Computed values

Hg7SeSTe5 [Cm, monoclinic] was studied in SCAN (remark: doubtful: it includes the strain energy of another functional's geometry), where its Hg7S2Te5–Hg7Se2Te5 mixing energy (Cm endmembers as reference) equals -0.033 meV per atom.